Computed values

Cu5In3O4 in Pm by PBEsol → volume 15.2 Å³ per atom
MgSnO2 in P4mm by r²SCAN+D3(BJ) → volume 17.3 Å³ per atom
NbRuSr2O6 in C2/m, uniaxially strained by -1% along [010] by SevenNet-0 (machine-learned potential) → volume 13.0 Å³ per atom
NiPdGeSi in Pmm2, under 3 GPa by PET-OMat-S (machine-learned potential) → volume 13.6 Å³ per atom
MgMnTe2 in P-4m2 by LDA → volume 30.7 Å³ per atom
ZnMg3O4 in R-3m by PET-OMAD-S (machine-learned potential) → volume 9.5 Å³ per atom
Nb4AlN5 in C2/m by PBE → volume 10.4 Å³ per atom
Co3Ti3Ge2Si in P-6, ε_biax = -2% in the (0001) plane by PBE → volume 13.3 Å³ per atom
PbSi2 in P3m1 by PET-OMat-S (machine-learned potential) → volume 26.2 Å³ per atom
GaInSc2O6 in R3, uniaxially strained by +3% along [1-100] by PET-OMAD-S (machine-learned potential) → volume 11.5 Å³ per atom
CdSrAsI in Pmm2 by PBEsol → volume 40.6 Å³ per atom
MoVSiN in R3m, under 1.5 GPa by PBEsol → volume 11.4 Å³ per atom